At the DFT-PBE level, ReMoO₆ (space group P2₁/m, monoclinic) (applied [001]–[010] shear of +4.5%) shows an average nearest-neighbor distance of 1.843 Å, a minimum first-shell distance around Re of 1.802 Å and a maximum first-shell Re–neighbour separation r_max of 2.024 Å.

According to DFT-PBE, VPt3 (space group Pm-3m) (-1.5% biaxial strain in the (111) plane, other dimensions held) has an average nearest-neighbor distance of 2.728 Å, a minimum first-shell distance around Pt of 2.728 Å and a maximum first-shell Pt–neighbour separation r_max of 2.756 Å.

According to DFT-PBE, GaSbO4 (space group P3121) (on the lattice of GaAsO4) has an average nearest-neighbor distance of 1.859 Å and an avg. NN distance at the Sb site (4 neighbors) of 1.899 Å.

At the DFT-PBE level, Lu2ZrN2S2 (space group P-6m2) (on the lattice of Y2ZrN2S2) shows an average nearest-neighbor distance of 2.456 Å and an avg. NN distance at the Lu site (6 neighbors) of 2.613 Å.

At the DFT-PBEsol level, EuIn₂Si₂ (space group P4mm, tetragonal) ([001] axis strained by +2.4%, remaining dimensions unchanged) shows an average nearest-neighbor distance of 2.815 Å, a minimum first-shell distance around Si of 2.696 Å and a maximum first-shell Si–neighbour separation r_max of 3.181 Å.

At the r2SCAN+D3(BJ) level, titanium tetrachloride (TiCl₄) (space group P2/c, monoclinic) (lattice parameters set to ZrCl₄ values) shows an average nearest-neighbor distance of 2.267 Å and an avg. NN distance at the Ti site (6 neighbors) of 2.380 Å.

According to DFT-PBEsol, CoZnTe₂ (space group P3̄m1, trigonal) ([112̄0] axis strained by +1.5%, remaining dimensions unchanged) has an average nearest-neighbor distance of 2.616 Å, a minimum first-shell distance around Te of 2.666 Å and a maximum first-shell Te–neighbour separation r_max of 2.858 Å.

According to DFT-PBE, HfCrC (space group Pnma, orthorhombic) (lattice parameters set to HfMoC values) has an average nearest-neighbor distance of 2.085 Å and an avg. NN distance at the Cr site (3 neighbors) of 1.992 Å.

According to DFT (LDA), manganese(II) oxide (MnO) (space group I4̄m2, tetragonal) (+1.5% (001) biaxial strain, out-of-plane dimension fixed) has an average nearest-neighbor distance of 1.967 Å, a minimum first-shell distance around O of 1.967 Å and a maximum first-shell O–neighbour separation r_max of 1.967 Å.

At the DFT-PBEsol level, Pb3Ge5 (space group P3m1) (on the lattice of Sn3Ge5) shows an average nearest-neighbor distance of 2.525 Å and an avg. NN distance at the Pb site (4 neighbors) of 2.677 Å.

According to DFT-r2SCAN, copper dialuminide (CuAl₂) (space group I4/mmm, tetragonal) (+2.4% (001) biaxial strain, out-of-plane dimension fixed) has an average nearest-neighbor distance of 2.636 Å, a minimum first-shell distance around Al of 2.636 Å and a maximum first-shell Al–neighbour separation r_max of 2.954 Å.

At the rev-vdW-DF2 level, TaMoSe₂Te₂ (space group P3m1, trigonal) (+2.4% (0001) biaxial strain, out-of-plane dimension fixed) shows an average nearest-neighbor distance of 2.661 Å, a minimum first-shell distance around Mo of 2.592 Å and a maximum first-shell Mo–neighbour separation r_max of 2.751 Å.

At the DFT (LDA) level, InGaAl2P4 (space group Pm) (+6.75% shear strain between [001] and [100]) shows an average nearest-neighbor distance of 2.362 Å, a minimum first-shell distance around Ga of 2.361 Å and a maximum first-shell Ga–neighbour separation r_max of 2.382 Å.

According to DFT-PBE, Sc3Al2N5 (space group R-3m) (+2.4% biaxial strain in the (0001) plane, other dimensions held) has an average nearest-neighbor distance of 2.192 Å, a minimum first-shell distance around Al of 2.151 Å and a maximum first-shell Al–neighbour separation r_max of 2.153 Å.

At the rev-vdW-DF2 level, α-GeSe (space group Pnma) (-2.4% biaxial strain in the (100) plane, other dimensions held) shows an average nearest-neighbor distance of 2.586 Å, a minimum first-shell distance around Se of 2.586 Å and a maximum first-shell Se–neighbour separation r_max of 2.594 Å.

At the DFT-PBE level, CdZnSSe (space group Pmm2, orthorhombic) (+2% (010) biaxial strain, out-of-plane dimension fixed) shows an average nearest-neighbor distance of 2.498 Å, a minimum first-shell distance around Se of 2.512 Å and a maximum first-shell Se–neighbour separation r_max of 2.689 Å.